Computed values

At the RPBE level, a Ga adatom on Pt(100) (remark: the same calculation in r2SCAN+rVV10 missed its lab check on barriers) shows a hopping diffusion barrier in the easiest direction of 0.810 eV and a barrier for exchange with a surface atom of 0.476 eV.

According to PBEsol, a single Co adatom on Pt-substituted Cu(111) (Pt in 1/4 of the top layer) (remark: not checked against measurements; the added element's arrangement is assumed) has a hopping diffusion barrier in the easiest direction of 0.241 eV.